* LaSc2S4 (No. 62): r2SCAN meta-GGA density 3.99 g/cm³, energy above competing phases 8 meV/atom, cohesive energy 5.72 eV/atom, states at Fermi level 0.42 per eV per atom
* ZrFe3Si2 (No. 12): r2SCAN meta-GGA density 6.36 g/cm³, energy above competing phases 28 meV/atom, cohesive energy 5.29 eV/atom, states at Fermi level 0.40 per eV per atom
* AgZn2GaSe4 (No. 121): r2SCAN meta-GGA density 5.45 g/cm³, energy above competing phases 9 meV/atom, cohesive energy 3.03 eV/atom
* ScTiN2 (No. 166): r2SCAN meta-GGA density 4.87 g/cm³, energy above competing phases -1 meV/atom, cohesive energy 6.64 eV/atom
* SmCrB4 (Pbam): r2SCAN meta-GGA density 6.64 g/cm³, energy above competing phases -66 meV/atom, states at Fermi level 0.05 per eV per atom
* Y2Hf2N3 (No. 166): r2SCAN meta-GGA density 9.14 g/cm³, energy above competing phases 123 meV/atom, cohesive energy 6.64 eV/atom, states at Fermi level 0.49 per eV per atom
* LiMgAg3 (No. 11): r2SCAN meta-GGA density 6.92 g/cm³, energy above competing phases 3 meV/atom, cohesive energy 2.54 eV/atom, states at Fermi level 0.28 per eV per atom
* Sr4ZrN4 (P-1): r²SCAN+rVV10 density 4.71 g/cm³, energy above competing phases -44 meV/atom, cohesive energy 4.84 eV/atom
* lead hydroxide bromide (No. 12): r²SCAN+rVV10 density 6.71 g/cm³, energy above competing phases -40 meV/atom, cohesive energy 3.63 eV/atom [experiment: Pb(OH)Br (rhombic (laurionite-type, bromolaurionite), Pnma): density 6.721 g/cm³ (single crystal, 292 K, printed as specific gravity)]
* lithium titanosilicate (No. 129): r2SCAN meta-GGA density 3.11 g/cm³, energy above competing phases -16 meV/atom, cohesive energy 5.92 eV/atom
* Sc3Te2Se (No. 12): r2SCAN meta-GGA density 5.46 g/cm³, energy above competing phases 63 meV/atom, cohesive energy 4.64 eV/atom, states at Fermi level 0.40 per eV per atom
* TaW2C2 (No. 166): r2SCAN meta-GGA density 15.96 g/cm³, energy above competing phases 118 meV/atom, cohesive energy 8.05 eV/atom, states at Fermi level 0.34 per eV per atom
* CaIn2F8 (No. 12): optB86b-vdW density 4.35 g/cm³, energy above competing phases 32 meV/atom
* MgGeSb2 (No. 122): r²SCAN+rVV10 density 4.55 g/cm³, energy above competing phases 94 meV/atom, cohesive energy 2.98 eV/atom
* SrPdSnSb (No. 63): r²SCAN+rVV10 density 6.92 g/cm³, energy above competing phases 58 meV/atom, cohesive energy 3.95 eV/atom, states at Fermi level 0.45 per eV per atom
* BaCr2O4 (No. 59): r²SCAN+U density 5.37 g/cm³, energy above competing phases -64 meV/atom [experiment: BaCr2O4 (orthorhombic): density 4.9 g/cm³]
* starovaite (KCu5V3O13): r²SCAN+U density 4.50 g/cm³, energy above competing phases 3 meV/atom
* Cs2SnAs2 (No. 72): r²SCAN+rVV10 density 4.52 g/cm³, energy above competing phases -42 meV/atom, cohesive energy 2.83 eV/atom
* ordered Ga0.5Al0.5N (No. 156): r2SCAN meta-GGA density 4.75 g/cm³, energy above competing phases 9 meV/atom, cohesive energy 5.13 eV/atom
* YHf4N5 (No. 87): r2SCAN meta-GGA density 12.01 g/cm³, energy above competing phases 55 meV/atom, cohesive energy 7.24 eV/atom, states at Fermi level 0.28 per eV per atom
* Gd3InO6 (No. 206): r²SCAN+rVV10 density 7.57 g/cm³, energy above competing phases 44 meV/atom, cohesive energy 6.53 eV/atom
* ordered FeGa0.25Al0.75 (No. 139): r2SCAN meta-GGA density 6.08 g/cm³, energy above competing phases 68 meV/atom, cohesive energy 4.19 eV/atom, states at Fermi level 0.45 per eV per atom
* ordered Fe3Ga0.5Al0.5 (No. 65): r2SCAN meta-GGA density 7.42 g/cm³, energy above competing phases 7 meV/atom, cohesive energy 4.45 eV/atom, states at Fermi level 0.40 per eV per atom
* BaCu2S2 (No. 141): r2SCAN meta-GGA density 4.36 g/cm³, energy above competing phases 49 meV/atom, cohesive energy 4.23 eV/atom